Simulation summary

formula & symmetry & case & functional & remark & result \\
\hline
alpha-alumina & R-3c & Os$_\text{Al}$ defect, charge +1, spin 1, about C1 symmetry, nucleus: O with 3 Al at 1.87 to 2.04 Å and 1 Os at 1.94 Å, 1.94 Å from the atom with the most spin & HSE06 & not fully relaxed; the sign means little, as η is near 1 & oxygen-17 quadrupole coupling constant (QCC) -3.29 MHz; η 0.93 \\
hexagonal La2O3 & P-3m1 & Mn on La's site, charge 0, spin 2, about C1 symmetry, nucleus: O with 1 Mn at 1.89 Å and 3 La at 2.41 to 2.53 Å, 1.89 Å from the atom with the most spin, mean of 2 alike & r2SCAN on HSE06 geometries & - & oxygen-17 quadrupole coupling constant (QCC) -2.79 MHz; Voronoi spin population of the atom 0.050 electrons \\
monoclinic HfO2 & P21/c & Ba on Hf's site next to Nb on Hf's site, charge -2, spin 1/2, about C1 symmetry, nucleus: O with 3 Hf at 2.02 to 2.38 Å, 1 O at 2.32 Å and 1 Nb at 2.38 Å, 2.38 Å from the atom with the most spin & r2SCAN on HSE06 geometries & - & oxygen-17 quadrupole coupling constant (QCC) 1.63 MHz; Voronoi spin population of the atom 0.024 electrons \\
HfZrO4 & Pc & Al on Hf's site next to interstitial H, polar orthorhombic phase, Hf and Zr in alternate (001) planes, charge +1, spin 1/2, about C1 symmetry, nucleus: O with 2 Zr at 2.13 to 2.33 Å and 2 Hf at 2.17 to 2.22 Å, 2.75 Å from the atom with the most spin & r2SCAN on HSE06 geometries & a lower, rearranged state exists & oxygen-17 quadrupole coupling constant (QCC) -1.52 MHz; Voronoi spin population of the atom 0.022 electrons \\
beta-gallium oxide & C2/m & Al$_\text{Ga}$–Mg$_\text{Ga}$, charge 0, spin 1/2, on the Ga site with 6 O at a mean 2.00 Å and the Ga site with 6 O at a mean 2.00 Å, about C1 symmetry, nucleus: O with 2 Ga at 1.81 to 1.82 Å and 1 Mg at 1.97 Å, 2.88 Å from the atom with the most spin & r2SCAN on HSE06 geometries & - & oxygen-17 quadrupole coupling constant (QCC) 4.80 MHz; Voronoi spin population of the atom 0.056 electrons \\
rutile (titanium dioxide) & - & Ru$_\text{Ti}$ defect, charge +3, spin 1/2, about Cs symmetry, nucleus: O with 1 Ru at 1.84 Å and 2 Ti at 2.11 to 2.14 Å, 1.84 Å from the atom with the most spin, mean of 4 alike & r2SCAN on HSE06 geometries & - & oxygen-17 quadrupole coupling constant (QCC) -3.51 MHz; Voronoi spin population of the atom 0.065 electrons \\
MgO & Fm-3m & B on Mg's site next to Ti on Mg's site, charge +2, spin 1/2, about C1 symmetry, nucleus: O with 5 Mg at 2.09 to 2.14 Å and 1 Ti at 2.15 Å, 2.15 Å from the atom with the most spin & r2SCAN on HSE06 geometries & - & oxygen-17 quadrupole coupling constant (QCC) -0.75 MHz; Voronoi spin population of the atom 0.019 electrons \\
boron nitride & F-43m & O$_\text{N}$–Va$_\text{B}$, charge 0, spin 1, about C3v symmetry, nucleus: O with 3 B at 1.53 Å, part of the defect, 2.8 Å from the atom with the most spin & r2SCAN on HSE06 geometries & - & oxygen-17 quadrupole coupling constant (QCC) 8.12 MHz; Voronoi spin population of the atom 0.003 electrons \\
monoclinic ZrO2 & P21/c & N on O's site next to Nb on Zr's site, charge -1, spin 1/2, on the O site with 4 Zr at a mean 2.21 Å, about C1 symmetry, nucleus: O with 3 Zr at 2.13 to 2.25 Å and 1 Nb at 2.28 Å, 2.28 Å from the atom with the most spin & r2SCAN on HSE06 geometries & - & oxygen-17 quadrupole coupling constant (QCC) 0.50 MHz; Voronoi spin population of the atom 0.024 electrons \\
zircon-type hafnium silicate & - & F$_\text{O}$–Va$_\text{O}$, charge -2, spin 1/2, about Cs symmetry, nucleus: O with 1 Si at 1.75 Å and 2 Hf at 2.08 to 2.20 Å, 3.91 Å from the atom with the most spin, mean of 2 alike & HSE06 & the sign means little, as η is near 1 & oxygen-17 quadrupole coupling constant (QCC) -3.05 MHz; η 0.91 \\
zircon-type ZrSiO$_{4}$ & - & N$_\text{O}$–N$_\text{O}$, charge +1, spin 1/2, about C1 symmetry, nucleus: O with 1 Si at 1.62 Å and 2 Zr at 2.09 to 2.42 Å, 2.64 Å from the atom with the most spin & r2SCAN on HSE06 geometries & a lower, rearranged state exists & oxygen-17 quadrupole coupling constant (QCC) -2.91 MHz; Voronoi spin population of the atom 0.030 electrons \\
rutile GeO2 & P42/mnm & As on Ge's site next to As on Ge's site, charge +1, spin 1/2, about C2v symmetry, nucleus: O with 3 Ge at 1.87 to 1.90 Å, 4.34 Å from the atom with the most spin, mean of 2 alike & r2SCAN on HSE06 geometries & this charge is never the stable one & oxygen-17 quadrupole coupling constant (QCC) 7.87 MHz; Voronoi spin population of the atom 0.009 electrons \\
cubic Y2O3 & Ia-3 & Ca on Y's site next to Ge on Y's site, charge +2, spin 1, on the Y site with 6 O at a mean 2.28 Å and the Y site with 6 O at a mean 2.28 Å, about C1 symmetry, nucleus: O with 2 Y at 2.24 to 2.29 Å and 1 Ca at 2.38 Å, with the most spin & r2SCAN on HSE06 geometries & - & oxygen-17 quadrupole coupling constant (QCC) -14.2 MHz; Voronoi spin population of the atom 0.793 electrons \\
wurtzite ZnO & P63mc & Ag on Zn's site next to N on O's site, charge +2, spin 1, about Cs symmetry, nucleus: O with 4 Zn at 1.91 to 2.06 Å, 4.68 Å from the atom with the most spin & PBEsol on HSE06 geometries & the sign means little, as η is near 1 & oxygen-17 quadrupole coupling constant (QCC) 1.33 MHz \\
InGaZnO4 & P2/m & Li on Zn's site next to Li on Zn's site, Ga and Zn ordered in rows, charge -1, spin 1/2, about Cs symmetry, nucleus: O with 2 Ga at 1.86 to 2.12 Å and 2 Zn at 2.03 Å, 2.67 Å from the atom with the most spin & r2SCAN on HSE06 geometries & - & oxygen-17 quadrupole coupling constant (QCC) -2.63 MHz; Voronoi spin population of the atom 0.048 electrons \\